Formula  Case  Functional  Remark  Shortest Ag-Ag distance within the cluster [Å]  Shortest distance to a surface O atom [Å]  Net Bader charge on the cluster [e]  Net Hirshfeld spin moment on the cluster [μB]  Adhesion energy against the free cluster frozen in this shape (positive if bound) [eV]
6-atom silver cluster on oxygen-covered W(110) (1/2 monolayer, three-fold hollows, 2×1)  most stable isomer lying flat on the surface  r2SCAN+rVV10  the flat form isn't level  2.74  2.53  -0.14  0.0  8.44